Relaxed structures from a DFT study of an Al vacancy near the interface of pseudomorphic Al0.25Ga0.75N on GaN(0001)

They can include metastable forms and reference structures, such as a clean host or a free molecule. Learned potentials proposed many of the starting structures, and made any amorphous part.

A periodic cell (Al19Ga140N160, charge +1), relaxed in r2SCAN:
319
Lattice="12.7344 0 0 0 11.0283 0 0 0 25.7721" pbc="T T T"
N -0.001 1.84 0.713
N 3.183 1.838 0.668
N 6.366 1.84 0.713
N 9.55 1.838 0.667
N 1.589 4.594 0.714
N 4.776 4.594 0.714
N 7.956 4.594 0.713
N 11.143 4.594 0.713
N -0.001 7.352 0.668
N 3.183 7.354 0.714
N 6.366 7.352 0.668
N 9.55 7.354 0.712
N 1.593 10.109 0.712
N 4.772 10.109 0.713
N 7.959 10.109 0.713
N 11.14 10.109 0.713
Ga 1.596 0.923 1.344
Ga 4.769 0.923 1.344
Ga 7.963 0.923 1.343
Ga 11.136 0.923 1.343
Ga 3.183 3.67 1.345
Ga 9.55 3.67 1.343
Ga 1.585 6.437 1.344
Ga 4.78 6.437 1.344
Ga 7.953 6.437 1.343
Ga 11.146 6.437 1.343
Ga -0.001 9.185 1.343
Ga 6.366 9.185 1.343
Ga 6.366 3.676 1.355
Ga 12.733 3.676 1.355
Ga 3.182 9.191 1.356
Ga 9.55 9.191 1.353
N 1.593 0.924 3.296
N 4.772 0.924 3.296
N 7.959 0.924 3.296
N 11.14 0.924 3.296
N -0.001 3.679 3.304
N 3.182 3.678 3.297
N 6.365 3.679 3.304
N 9.55 3.678 3.296
N 1.589 6.438 3.297
N 4.776 6.438 3.297
N 7.956 6.438 3.296
N 11.143 6.438 3.296
N 0 9.193 3.296
N 3.182 9.195 3.304
N 6.365 9.193 3.296
N 9.55 9.194 3.302
Ga 0 1.841 3.938
Ga 3.183 1.842 3.94
Ga 6.365 1.841 3.938
Ga 9.55 1.842 3.939
Ga 1.592 4.599 3.937
Ga 4.773 4.599 3.937
Ga 7.959 4.599 3.935
Ga 11.141 4.599 3.935
Ga -0.001 7.357 3.938
Ga 3.183 7.356 3.935
Ga 6.366 7.357 3.938
Ga 9.55 7.355 3.934
Ga 1.59 10.115 3.937
Ga 4.775 10.115 3.937
Ga 7.957 10.114 3.935
Ga 11.142 10.114 3.935
N 0.001 1.844 5.894
N 3.183 1.846 5.894
N 6.364 1.844 5.893
N 9.55 1.845 5.892
N 1.592 4.602 5.892
N 4.774 4.602 5.892
N 7.958 4.601 5.89
N 11.142 4.601 5.89
N -0.001 7.36 5.892
N 3.183 7.361 5.89
N 6.366 7.36 5.892
N 9.55 7.359 5.889
N 1.591 10.12 5.892
N 4.774 10.12 5.892
N 7.958 10.117 5.889
N 11.142 10.117 5.889
Ga 1.594 0.929 6.535
Ga 4.771 0.929 6.535
Ga 7.957 0.926 6.527
Ga 11.143 0.926 6.527
Ga -0.001 3.683 6.528
Ga 3.183 3.683 6.528
Ga 6.366 3.683 6.527
Ga 9.55 3.683 6.526
Ga 1.591 6.441 6.524
Ga 4.774 6.441 6.524
Ga 7.958 6.44 6.524
Ga 11.141 6.44 6.524
Ga 0 9.2 6.526
Ga 3.183 9.2 6.527
Ga 6.365 9.2 6.526
Ga 9.55 9.198 6.525
N 1.599 0.935 8.494
N 4.766 0.935 8.494
N 7.955 0.929 8.482
N 11.144 0.929 8.482
N 0.002 3.685 8.488
N 3.183 3.687 8.488
N 6.364 3.685 8.488
N 9.55 3.686 8.482
N 1.591 6.444 8.482
N 4.774 6.444 8.482
N 7.958 6.442 8.48
N 11.142 6.442 8.48
N 0.001 9.204 8.482
N 3.182 9.204 8.483
N 6.364 9.204 8.481
N 9.55 9.2 8.483
Ga 0.002 1.844 9.124
Ga 6.363 1.844 9.124
Ga 9.55 1.846 9.113
Ga 3.183 1.859 9.145
Ga 1.594 4.608 9.111
Ga 4.772 4.608 9.111
Ga 7.959 4.604 9.114
Ga 11.141 4.604 9.114
Ga 3.183 7.367 9.11
Ga 6.368 7.366 9.108
Ga 9.55 7.361 9.112
Ga 12.732 7.365 9.108
Ga 1.592 10.125 9.123
Ga 4.774 10.125 9.123
Ga 7.957 10.12 9.116
Ga 11.143 10.12 9.116
N 0.005 1.845 11.078
N 6.36 1.844 11.078
N 9.55 1.846 11.067
N 3.183 1.888 11.128
N 1.593 4.617 11.081
N 4.773 4.618 11.081
N 7.958 4.603 11.075
N 11.142 4.603 11.075
N 3.183 7.366 11.068
N 6.37 7.367 11.063
N 9.55 7.357 11.071
N 12.73 7.367 11.063
N 1.593 10.13 11.077
N 4.772 10.13 11.077
N 7.956 10.121 11.074
N 11.144 10.121 11.075
Ga 7.957 0.93 11.707
Ga 11.143 0.93 11.707
Ga 0.001 3.679 11.691
Ga 3.183 3.724 11.74
Ga 6.365 3.679 11.691
Ga 9.55 3.68 11.703
Ga 7.957 6.443 11.7
Ga 11.143 6.443 11.7
Ga 1.586 6.463 11.696
Ga 4.779 6.463 11.696
Ga 0.002 9.204 11.707
Ga 3.183 9.208 11.694
Ga 6.363 9.205 11.707
Ga 9.55 9.199 11.694
Ga 1.606 0.94 11.761
Ga 4.759 0.94 11.761
N 0.051 3.682 13.649
N 6.314 3.681 13.648
N 3.182 9.186 13.649
N 9.55 9.188 13.646
N 1.511 0.861 13.673
N 4.854 0.861 13.672
N 8.002 0.943 13.671
N 11.098 0.944 13.671
N 9.55 3.645 13.67
N 7.929 6.442 13.664
N 11.17 6.442 13.664
N 1.561 6.466 13.661
N 4.804 6.466 13.661
N 6.379 9.133 13.67
N 12.721 9.133 13.67
Ga 1.695 4.591 14.197
Ga 4.669 4.59 14.196
Ga 0.004 1.834 14.265
Ga 6.361 1.833 14.264
Al 9.55 1.841 14.261
Ga 7.94 4.594 14.271
Ga 11.159 4.594 14.271
Al 6.375 7.341 14.257
Ga 9.55 7.349 14.272
Al 12.724 7.341 14.257
Ga 3.183 7.361 14.264
Ga 1.587 10.095 14.265
Ga 4.777 10.096 14.265
Ga 7.956 10.111 14.268
Ga 11.143 10.111 14.268
N 3.18 1.882 14.767
N 3.181 1.706 15.95
N 9.55 1.838 16.162
N 6.373 1.867 16.239
N 12.726 1.868 16.24
N 1.575 4.556 16.19
N 4.79 4.556 16.19
N 7.92 4.565 16.233
N 11.179 4.565 16.233
N 6.373 7.332 16.158
N 12.726 7.332 16.158
N 3.183 7.375 16.233
N 9.55 7.377 16.236
N 1.618 10.056 16.243
N 4.746 10.056 16.242
N 7.989 10.085 16.237
N 11.11 10.085 16.237
Ga 7.99 0.91 16.843
Ga 11.11 0.91 16.843
Al 6.367 3.668 16.826
Ga 9.549 3.666 16.838
Al 12.732 3.668 16.826
Ga 1.575 6.448 16.826
Ga 4.79 6.448 16.826
Ga 7.96 6.421 16.841
Ga 11.139 6.421 16.841
Ga 6.391 9.149 16.842
Ga 12.708 9.149 16.842
Al 3.182 9.168 16.848
Al 9.55 9.178 16.834
Ga 1.426 0.803 16.885
Ga 4.939 0.803 16.885
Ga 3.182 3.881 16.916
N 0.003 3.671 18.718
N 6.361 3.671 18.718
N 3.182 9.175 18.734
N 9.549 9.183 18.727
N 1.628 0.928 18.783
N 4.737 0.928 18.783
N 7.989 0.931 18.798
N 11.11 0.93 18.798
N 3.182 3.622 18.793
N 9.549 3.63 18.795
N 1.558 6.435 18.785
N 4.807 6.435 18.785
N 7.926 6.443 18.796
N 11.174 6.443 18.796
N 6.366 9.141 18.797
N 12.733 9.141 18.797
Al 3.182 1.821 19.405
Ga 6.379 1.848 19.415
Al 9.55 1.833 19.409
Ga 12.721 1.848 19.415
Ga 1.562 4.589 19.426
Ga 4.803 4.59 19.426
Ga 7.956 4.586 19.407
Ga 11.143 4.586 19.407
Ga 3.183 7.34 19.409
Al 6.37 7.34 19.406
Al 12.73 7.34 19.406
Ga 9.55 7.352 19.409
Ga 1.597 10.077 19.42
Ga 4.768 10.077 19.42
Ga 7.967 10.096 19.411
Ga 11.132 10.096 19.411
N 3.183 1.831 21.281
N 9.55 1.832 21.293
N 0.002 7.344 21.291
N 6.364 7.344 21.291
N 0.002 1.87 21.36
N 6.364 1.87 21.36
N 1.559 4.568 21.365
N 4.806 4.568 21.365
N 7.923 4.568 21.359
N 11.176 4.569 21.359
N 3.183 7.382 21.36
N 9.55 7.383 21.362
N 1.624 10.085 21.363
N 4.741 10.085 21.363
N 7.99 10.084 21.363
N 11.109 10.084 21.363
Ga 1.597 0.917 21.978
Ga 4.768 0.917 21.978
Ga 7.966 0.915 21.976
Ga 11.133 0.915 21.976
Ga 3.182 3.659 21.98
Al 6.369 3.67 21.979
Ga 9.55 3.663 21.975
Al 12.73 3.67 21.979
Ga 1.584 6.433 21.98
Ga 4.781 6.433 21.98
Ga 7.952 6.43 21.974
Ga 11.148 6.431 21.974
Al 3.182 9.182 21.977
Ga 6.369 9.174 21.977
Al 9.55 9.183 21.976
Ga 12.73 9.174 21.977
N 1.627 0.936 23.925
N 4.738 0.936 23.925
N 7.992 0.937 23.925
N 11.107 0.936 23.925
N 3.182 3.631 23.926
N 9.55 3.633 23.925
N -0.001 3.672 23.864
N 6.365 3.672 23.864
N 1.556 6.449 23.928
N 4.809 6.449 23.928
N 7.922 6.45 23.925
N 11.177 6.45 23.925
N -0.001 9.146 23.926
N 6.365 9.146 23.926
N 3.182 9.186 23.863
N 9.55 9.187 23.863
Al 3.183 1.835 24.547
Ga 6.367 1.84 24.538
Al 9.55 1.836 24.544
Ga 12.733 1.84 24.538
Ga 1.586 4.589 24.539
Ga 4.779 4.589 24.539
Ga 7.954 4.59 24.537
Ga 11.145 4.59 24.537
Al 6.367 7.349 24.546
Al 12.733 7.349 24.546
Ga 3.183 7.354 24.54
Ga 9.55 7.354 24.536
Ga 1.595 10.103 24.538
Ga 4.77 10.103 24.538
Ga 7.962 10.104 24.537
Ga 11.137 10.104 24.537

A periodic cell (Al19Ga140N160, charge +1), relaxed in r2SCAN:
319
Lattice="12.7344 0 0 0 11.0283 0 0 0 25.7721" pbc="T T T"
N 0 1.841 0.713
N 3.183 1.839 0.668
N 6.366 1.841 0.713
N 9.55 1.839 0.667
N 1.59 4.595 0.713
N 4.776 4.595 0.713
N 7.956 4.595 0.713
N 11.144 4.595 0.712
N 0 7.354 0.667
N 3.183 7.355 0.714
N 6.366 7.353 0.667
N 9.55 7.355 0.712
N 1.593 10.11 0.713
N 4.773 10.11 0.713
N 7.96 10.109 0.713
N 11.141 10.11 0.712
Ga 1.596 0.923 1.344
Ga 4.769 0.923 1.345
Ga 7.964 0.923 1.343
Ga 11.137 0.923 1.343
Ga 3.183 3.671 1.344
Ga 9.55 3.671 1.342
Ga 1.586 6.437 1.344
Ga 4.78 6.437 1.344
Ga 7.953 6.437 1.342
Ga 11.147 6.437 1.342
Ga 0 9.185 1.343
Ga 6.366 9.185 1.343
Ga 0 3.677 1.355
Ga 6.366 3.677 1.355
Ga 3.183 9.191 1.356
Ga 9.551 9.191 1.354
N 1.597 0.92 3.297
N 4.775 0.919 3.297
N 7.963 0.92 3.296
N 11.144 0.92 3.296
N 0.003 3.675 3.304
N 3.185 3.673 3.297
N 6.368 3.675 3.304
N 9.553 3.674 3.295
N 1.592 6.433 3.297
N 4.779 6.433 3.297
N 7.959 6.434 3.295
N 11.147 6.434 3.295
N 0.004 9.188 3.296
N 3.186 9.19 3.305
N 6.369 9.187 3.296
N 9.553 9.19 3.302
Ga 0.004 1.836 3.937
Ga 3.186 1.838 3.941
Ga 6.369 1.836 3.936
Ga 9.554 1.837 3.938
Ga 1.596 4.594 3.938
Ga 4.776 4.594 3.938
Ga 7.962 4.595 3.934
Ga 11.145 4.595 3.934
Ga 0.003 7.352 3.939
Ga 3.186 7.351 3.937
Ga 6.369 7.351 3.938
Ga 9.554 7.35 3.933
Ga 1.594 10.11 3.938
Ga 4.778 10.109 3.937
Ga 7.961 10.109 3.934
Ga 11.147 10.109 3.935
N 0.009 1.835 5.893
N 3.19 1.836 5.894
N 6.372 1.835 5.892
N 9.558 1.836 5.891
N 1.599 4.592 5.893
N 4.778 4.591 5.894
N 7.963 4.592 5.889
N 11.148 4.593 5.889
N 6.371 7.349 5.892
N 9.556 7.349 5.888
N 0.007 7.351 5.892
N 3.188 7.351 5.892
N 1.598 10.11 5.894
N 4.781 10.108 5.893
N 7.965 10.107 5.889
N 11.15 10.108 5.889
Ga 1.601 0.919 6.536
Ga 4.78 0.917 6.528
Ga 7.965 0.917 6.523
Ga 11.152 0.917 6.526
Ga 0.006 3.674 6.528
Ga 3.188 3.67 6.536
Ga 6.371 3.674 6.527
Ga 9.556 3.675 6.524
Ga 1.598 6.43 6.529
Ga 4.778 6.429 6.527
Ga 7.965 6.43 6.523
Ga 11.148 6.431 6.524
Ga 0.007 9.189 6.527
Ga 3.188 9.188 6.529
Ga 6.373 9.188 6.524
Ga 9.559 9.187 6.522
N 1.609 0.921 8.495
N 4.784 0.915 8.488
N 7.968 0.915 8.481
N 11.156 0.917 8.481
N 0.008 3.673 8.485
N 3.19 3.663 8.495
N 6.371 3.67 8.487
N 9.557 3.674 8.479
N 1.601 6.428 8.484
N 4.779 6.427 8.483
N 7.966 6.428 8.479
N 11.15 6.43 8.479
N 0.011 9.189 8.482
N 3.193 9.189 8.489
N 6.376 9.186 8.481
N 9.562 9.186 8.48
Ga 0.013 1.836 9.125
Ga 3.2 1.83 9.145
Ga 6.376 1.83 9.109
Ga 9.564 1.836 9.107
Ga 1.601 4.59 9.126
Ga 4.777 4.59 9.123
Ga 7.966 4.59 9.113
Ga 11.15 4.593 9.113
Ga 0.008 7.35 9.113
Ga 3.19 7.348 9.118
Ga 6.374 7.344 9.108
Ga 9.559 7.346 9.111
Ga 1.599 10.111 9.125
Ga 4.787 10.107 9.111
Ga 7.97 10.104 9.107
Ga 11.155 10.108 9.114
N 0.02 1.837 11.079
N 3.227 1.816 11.129
N 6.386 1.825 11.079
N 9.566 1.836 11.062
N 1.603 4.588 11.08
N 4.775 4.588 11.078
N 7.963 4.587 11.073
N 11.144 4.594 11.072
N 6.375 7.341 11.063
N 9.556 7.343 11.07
N 0.007 7.35 11.067
N 3.192 7.35 11.079
N 1.602 10.115 11.08
N 4.798 10.101 11.081
N 7.973 10.103 11.065
N 11.157 10.11 11.073
Ga 4.817 0.897 11.736
Ga 7.988 0.909 11.694
Ga 11.159 0.921 11.707
Ga 0.006 3.676 11.698
Ga 6.365 3.672 11.691
Ga 9.556 3.671 11.7
Ga 1.597 6.43 11.709
Ga 4.782 6.426 11.705
Ga 7.964 6.424 11.701
Ga 11.151 6.431 11.702
Ga 0.013 9.189 11.707
Ga 3.188 9.192 11.693
Ga 6.392 9.172 11.695
Ga 9.567 9.183 11.689
Ga 1.617 0.926 11.762
Ga 3.188 3.656 11.761
N 6.335 3.622 13.647
N 3.221 9.243 13.65
N 9.561 9.179 13.641
N 1.499 0.884 13.675
N 7.996 0.925 13.658
N 11.086 0.943 13.67
N 9.539 3.64 13.665
N 12.719 3.692 13.653
N 3.166 3.783 13.671
N 7.922 6.431 13.668
N 11.168 6.449 13.668
N 1.558 6.492 13.673
N 4.82 6.468 13.669
N 6.394 9.149 13.659
N 12.729 9.148 13.671
Ga 6.301 1.741 14.194
Ga 4.834 10.204 14.196
Al 9.538 1.844 14.257
Ga 12.719 1.852 14.266
Ga 1.577 4.616 14.265
Ga 4.763 4.597 14.263
Ga 7.938 4.568 14.271
Ga 11.127 4.599 14.276
Ga 9.547 7.342 14.273
Ga 3.199 7.375 14.265
Al 6.373 7.352 14.257
Al 12.723 7.359 14.26
Ga 1.591 10.119 14.265
Ga 7.98 10.102 14.262
Ga 11.147 10.116 14.268
N 3.216 1.817 14.767
N 3.063 1.904 15.949
N 6.337 1.87 16.188
N 9.532 1.852 16.158
N 12.701 1.893 16.243
N 1.53 4.601 16.243
N 4.801 4.591 16.238
N 7.909 4.573 16.233
N 11.156 4.583 16.24
N 3.18 7.403 16.233
N 6.366 7.356 16.157
N 9.54 7.389 16.236
N 12.716 7.357 16.163
N 1.612 10.089 16.24
N 4.739 10.114 16.19
N 7.987 10.097 16.229
N 11.102 10.099 16.237
Ga 7.975 0.922 16.825
Ga 11.094 0.924 16.842
Al 6.356 3.679 16.825
Ga 9.536 3.68 16.843
Al 12.708 3.693 16.849
Ga 7.95 6.433 16.839
Ga 11.132 6.438 16.845
Ga 1.566 6.478 16.841
Ga 4.784 6.469 16.84
Al 3.178 9.2 16.825
Ga 6.383 9.171 16.825
Al 9.545 9.189 16.834
Ga 12.703 9.171 16.843
Ga 1.407 0.837 16.885
Ga 4.953 0.815 16.917
Ga 3.163 3.879 16.884
N 6.356 3.674 18.717
N 12.722 3.685 18.736
N 3.182 9.199 18.717
N 9.541 9.196 18.726
N 1.617 0.948 18.783
N 4.727 0.946 18.793
N 7.975 0.945 18.784
N 11.097 0.943 18.798
N 3.172 3.64 18.782
N 9.539 3.643 18.798
N 1.552 6.461 18.797
N 4.801 6.456 18.795
N 7.916 6.456 18.794
N 11.166 6.459 18.8
N 6.354 9.161 18.783
N 12.727 9.159 18.798
Al 3.167 1.847 19.405
Al 9.539 1.845 19.407
Ga 6.376 1.864 19.426
Ga 12.708 1.862 19.42
Ga 1.559 4.606 19.42
Ga 4.788 4.601 19.414
Ga 7.946 4.599 19.407
Ga 11.131 4.602 19.414
Ga 3.177 7.363 19.409
Al 6.362 7.357 19.404
Ga 9.541 7.364 19.409
Al 12.723 7.358 19.411
Ga 1.593 10.096 19.415
Ga 4.759 10.088 19.426
Ga 7.958 10.11 19.405
Ga 11.125 10.11 19.412
N 3.176 1.843 21.281
N 9.541 1.841 21.291
N 6.36 7.359 21.289
N 12.729 7.357 21.294
N 6.358 1.88 21.364
N 12.729 1.879 21.363
N 1.554 4.58 21.363
N 4.801 4.579 21.359
N 7.916 4.579 21.36
N 11.168 4.58 21.365
N 3.178 7.397 21.36
N 9.543 7.394 21.362
N 1.621 10.097 21.36
N 4.736 10.096 21.364
N 7.984 10.095 21.357
N 11.103 10.094 21.363
Ga 1.591 0.927 21.978
Ga 4.76 0.928 21.98
Ga 7.961 0.924 21.979
Ga 11.126 0.925 21.977
Ga 3.177 3.673 21.978
Al 6.361 3.682 21.979
Ga 9.542 3.672 21.976
Al 12.726 3.681 21.978
Ga 1.579 6.444 21.978
Ga 4.777 6.444 21.975
Ga 7.946 6.441 21.974
Ga 11.142 6.442 21.977
Al 3.177 9.193 21.979
Ga 6.365 9.185 21.978
Al 9.544 9.193 21.974
Ga 12.726 9.186 21.977
N 1.624 0.942 23.925
N 4.735 0.942 23.925
N 7.989 0.942 23.927
N 11.104 0.942 23.926
N 3.18 3.638 23.925
N 9.546 3.638 23.926
N 6.362 3.679 23.864
N 12.731 3.679 23.864
N 1.554 6.456 23.926
N 4.806 6.456 23.924
N 7.92 6.456 23.925
N 11.174 6.457 23.927
N 3.18 9.193 23.864
N 6.363 9.153 23.926
N 9.546 9.194 23.862
N 12.731 9.154 23.926
Al 3.18 1.841 24.547
Ga 6.364 1.846 24.539
Al 9.547 1.841 24.545
Ga 12.73 1.846 24.538
Ga 1.584 4.596 24.538
Ga 4.776 4.596 24.538
Ga 7.951 4.596 24.537
Ga 11.142 4.596 24.537
Ga 3.18 7.359 24.538
Al 6.364 7.354 24.545
Ga 9.547 7.36 24.536
Al 12.731 7.355 24.545
Ga 1.592 10.11 24.539
Ga 4.768 10.109 24.539
Ga 7.96 10.109 24.538
Ga 11.134 10.109 24.537

A periodic cell (Al19Ga140N160, charge +1), relaxed in r2SCAN:
319
Lattice="12.7344 0 0 0 11.0283 0 0 0 25.7721" pbc="T T T"
N 0 1.841 0.713
N 3.182 1.84 0.667
N 6.365 1.841 0.711
N 9.549 1.839 0.666
N 1.589 4.596 0.713
N 4.775 4.596 0.71
N 7.954 4.595 0.711
N 11.143 4.595 0.714
N 0 7.354 0.669
N 3.182 7.356 0.711
N 6.364 7.354 0.664
N 9.549 7.355 0.713
N 1.594 10.11 0.712
N 4.772 10.11 0.711
N 7.959 10.11 0.71
N 11.141 10.11 0.713
Ga 1.597 0.923 1.341
Ga 4.769 0.923 1.34
Ga 7.963 0.923 1.338
Ga 11.138 0.923 1.34
Ga 3.183 3.671 1.34
Ga 9.55 3.671 1.339
Ga 1.587 6.437 1.341
Ga 4.779 6.437 1.339
Ga 7.952 6.437 1.338
Ga 11.148 6.437 1.34
Ga 0.001 9.186 1.341
Ga 6.366 9.185 1.338
Ga 9.55 9.192 1.35
Ga 0 3.677 1.353
Ga 6.365 3.677 1.35
Ga 3.183 9.191 1.352
N 1.602 0.917 3.3
N 4.78 0.916 3.299
N 7.968 0.917 3.297
N 11.151 0.918 3.299
N 0.009 3.672 3.308
N 3.189 3.67 3.3
N 6.372 3.673 3.305
N 9.558 3.671 3.298
N 1.598 6.43 3.302
N 4.782 6.429 3.299
N 7.963 6.43 3.297
N 11.153 6.431 3.299
N 0.009 9.185 3.3
N 3.19 9.186 3.307
N 6.373 9.184 3.297
N 9.56 9.188 3.304
Ga 0.011 1.834 3.939
Ga 3.192 1.834 3.94
Ga 6.376 1.833 3.934
Ga 9.561 1.834 3.937
Ga 1.601 4.591 3.94
Ga 4.78 4.59 3.937
Ga 7.966 4.591 3.933
Ga 11.151 4.592 3.936
Ga 0.009 7.349 3.941
Ga 3.191 7.347 3.94
Ga 6.373 7.346 3.937
Ga 9.559 7.347 3.931
Ga 1.6 10.107 3.939
Ga 4.784 10.104 3.935
Ga 7.966 10.105 3.932
Ga 11.154 10.107 3.936
N 0.022 1.831 5.902
N 3.201 1.829 5.901
N 6.384 1.83 5.894
N 9.571 1.829 5.896
N 1.609 4.585 5.904
N 4.785 4.584 5.9
N 7.971 4.585 5.894
N 11.16 4.587 5.898
N 0.018 7.346 5.902
N 3.197 7.344 5.903
N 6.378 7.34 5.896
N 9.566 7.343 5.891
N 1.609 10.106 5.902
N 4.79 10.099 5.896
N 7.975 10.1 5.891
N 11.163 10.103 5.897
Ga 1.613 0.914 6.54
Ga 4.794 0.908 6.525
Ga 7.978 0.91 6.523
Ga 11.166 0.912 6.532
Ga 0.017 3.668 6.539
Ga 3.198 3.663 6.54
Ga 6.379 3.667 6.531
Ga 9.566 3.669 6.525
Ga 1.607 6.422 6.538
Ga 4.787 6.42 6.533
Ga 7.974 6.423 6.523
Ga 11.159 6.427 6.527
Ga 0.021 9.185 6.535
Ga 3.198 9.183 6.536
Ga 6.384 9.179 6.523
Ga 9.57 9.182 6.522
N 1.63 0.916 8.51
N 4.807 0.9 8.485
N 7.989 0.906 8.483
N 11.181 0.912 8.495
N 3.201 3.647 8.51
N 0.024 3.665 8.508
N 6.378 3.661 8.499
N 9.571 3.667 8.484
N 1.612 6.413 8.504
N 4.788 6.409 8.497
N 7.979 6.418 8.482
N 11.166 6.427 8.487
N 0.034 9.186 8.5
N 3.203 9.182 8.505
N 6.391 9.17 8.484
N 9.581 9.179 8.483
Ga 0.037 1.827 9.142
Ga 3.235 1.81 9.144
Ga 6.396 1.816 9.114
Ga 9.582 1.828 9.111
Ga 1.619 4.576 9.144
Ga 4.782 4.573 9.139
Ga 7.977 4.581 9.114
Ga 11.159 4.59 9.118
Ga 0.022 7.345 9.124
Ga 3.203 7.339 9.126
Ga 6.385 7.33 9.112
Ga 9.57 7.339 9.114
Ga 1.617 10.113 9.142
Ga 4.808 10.096 9.117
Ga 7.986 10.093 9.107
Ga 11.17 10.101 9.121
N 0.065 1.828 11.121
N 3.291 1.781 11.134
N 6.416 1.807 11.077
N 9.599 1.828 11.067
N 1.633 4.563 11.124
N 4.759 4.553 11.119
N 7.97 4.574 11.075
N 11.155 4.595 11.077
N 3.202 7.342 11.089
N 6.378 7.311 11.069
N 9.565 7.334 11.074
N 0.029 7.352 11.085
N 1.628 10.142 11.124
N 4.824 10.081 11.079
N 7.99 10.086 11.064
N 11.179 10.104 11.082
Ga 8.018 0.893 11.694
Ga 11.184 0.912 11.717
Ga 6.38 3.648 11.691
Ga 0.004 3.679 11.715
Ga 9.566 3.664 11.707
Ga 1.613 6.421 11.721
Ga 4.784 6.403 11.716
Ga 7.974 6.41 11.709
Ga 11.162 6.435 11.712
Ga 6.412 9.146 11.695
Ga 0.037 9.197 11.721
Ga 3.217 9.185 11.697
Ga 9.584 9.175 11.694
Ga 4.884 0.856 11.803
Ga 1.681 0.956 11.768
Ga 3.193 3.588 11.768
N 8.038 0.903 13.65
N 6.321 3.591 13.638
N 3.242 9.243 13.645
N 9.589 9.18 13.642
N 11.152 0.948 13.679
N 9.536 3.636 13.667
N 12.681 3.719 13.657
N 4.779 6.372 13.681
N 7.923 6.414 13.669
N 1.579 6.454 13.682
N 11.185 6.481 13.672
N 6.409 9.1 13.651
N 0.071 9.22 13.685
N 1.758 1.174 13.821
N 3.04 3.42 13.819
Ga 6.341 1.712 14.199
Ga 4.872 10.178 14.202
Al 9.562 1.837 14.272
N 3.005 1.948 14.349
Ga 12.71 1.919 14.331
Ga 4.748 4.495 14.311
Ga 1.512 4.605 14.33
Ga 7.929 4.554 14.281
Ga 11.099 4.631 14.295
Al 6.359 7.306 14.27
Ga 9.544 7.346 14.285
Al 0.016 7.388 14.277
Ga 3.201 7.367 14.29
Ga 7.991 10.079 14.269
Ga 11.167 10.12 14.294
Ga 1.679 10.175 14.316
N 3.048 1.919 15.911
N 9.516 1.849 16.161
N 6.319 1.868 16.164
N 4.768 4.575 16.24
N 7.89 4.576 16.23
N 11.13 4.604 16.246
N 3.169 7.412 16.236
N 6.342 7.356 16.157
N 9.526 7.397 16.237
N 12.714 7.383 16.165
N 1.614 10.126 16.244
N 4.729 10.128 16.167
N 7.976 10.094 16.222
N 11.095 10.107 16.243
N 12.671 1.915 16.265
N 1.497 4.623 16.263
Ga 4.715 0.951 16.735
Ga 7.929 0.923 16.821
Ga 1.525 0.956 16.806
Ga 3.119 3.72 16.805
Al 6.335 3.669 16.818
Ga 9.516 3.68 16.849
Ga 4.761 6.448 16.842
Ga 7.93 6.44 16.842
Al 3.178 9.217 16.821
Ga 6.351 9.197 16.819
Al 9.533 9.197 16.84
Ga 12.716 9.207 16.85
Ga 11.088 0.934 16.86
Al 12.679 3.712 16.871
Ga 1.56 6.481 16.858
Ga 11.126 6.461 16.852
N 4.687 0.968 18.709
N 6.34 3.68 18.705
N 12.701 3.698 18.747
N 3.169 9.208 18.707
N 9.529 9.202 18.728
N 1.605 0.966 18.755
N 7.957 0.951 18.776
N 11.08 0.95 18.806
N 3.149 3.642 18.754
N 9.523 3.651 18.799
N 1.54 6.474 18.804
N 4.785 6.46 18.79
N 7.902 6.462 18.793
N 11.156 6.471 18.803
N 6.339 9.169 18.773
N 12.718 9.172 18.798
Al 3.154 1.856 19.387
Ga 6.328 1.852 19.377
Al 9.518 1.85 19.404
Ga 12.706 1.862 19.404
Ga 1.559 4.61 19.404
Ga 4.756 4.596 19.387
Ga 7.923 4.6 19.402
Ga 11.115 4.612 19.419
Ga 3.168 7.378 19.404
Al 6.344 7.366 19.396
Ga 9.527 7.371 19.41
Al 12.714 7.371 19.413
Ga 1.584 10.127 19.39
Ga 4.746 10.133 19.377
Ga 7.94 10.118 19.397
Ga 11.114 10.117 19.413
N 3.166 1.849 21.272
N 9.528 1.847 21.29
N 6.341 1.882 21.335
N 4.787 4.583 21.343
N 6.349 7.365 21.282
N 12.719 7.364 21.296
N 1.611 10.107 21.346
N 4.726 10.11 21.335
N 12.719 1.885 21.356
N 1.545 4.587 21.356
N 7.903 4.584 21.356
N 11.155 4.588 21.369
N 3.169 7.405 21.356
N 9.532 7.399 21.363
N 7.974 10.1 21.352
N 11.093 10.1 21.364
Ga 1.583 0.934 21.968
Ga 4.749 0.934 21.964
Ga 7.942 0.932 21.963
Ga 11.117 0.933 21.969
Ga 3.167 3.678 21.967
Al 6.346 3.682 21.959
Ga 9.529 3.678 21.972
Al 12.718 3.687 21.969
Ga 1.572 6.449 21.97
Ga 4.766 6.446 21.962
Ga 7.933 6.446 21.968
Ga 11.132 6.449 21.976
Al 3.171 9.206 21.96
Ga 6.348 9.195 21.961
Al 9.533 9.2 21.97
Ga 12.722 9.196 21.97
N 1.618 0.946 23.921
N 4.729 0.945 23.918
N 7.981 0.946 23.919
N 11.098 0.946 23.924
N 3.174 3.641 23.92
N 9.539 3.642 23.925
N 6.355 3.68 23.853
N 12.725 3.683 23.86
N 1.549 6.459 23.924
N 4.801 6.457 23.918
N 7.913 6.458 23.923
N 11.168 6.461 23.929
N 3.175 9.199 23.853
N 6.355 9.157 23.917
N 9.54 9.197 23.862
N 12.727 9.158 23.924
Al 3.175 1.844 24.54
Ga 6.356 1.848 24.53
Al 9.54 1.843 24.538
Ga 12.726 1.849 24.532
Ga 1.579 4.599 24.532
Ga 4.77 4.598 24.529
Ga 7.943 4.597 24.529
Ga 11.137 4.598 24.532
Ga 3.176 7.364 24.528
Al 6.357 7.358 24.536
Ga 9.541 7.363 24.532
Al 12.727 7.359 24.541
Ga 1.589 10.114 24.531
Ga 4.762 10.113 24.53
Ga 7.952 10.113 24.529
Ga 11.13 10.113 24.531
